Computed values

* SiO2/4H-SiC(11-20) interface, Si atom (bonded to 3 C at 1.90 to 1.96 Å and 1 Si at 2.52 Å; 2.2 Å from the defect's centre; 0.6 Å into the 4H-SiC from the interface) at an O vacancy with added H (charge -1; 0.8 Å into the amorphous SiO2 from the interface) in a stack: HSE06 ΔSCF (remark: atoms' shifts narrowly missed their lab check; one small model of the interface; its carriers may lie in a trap of the stack's own; the passivant doesn't stay bonded at the defect; the frozen core made Si's shifts 12% too large in test molecules) E_B(Si 2p) − ⟨E_B⟩(Si 2p inside defect-free 4H-SiC) -0.57 eV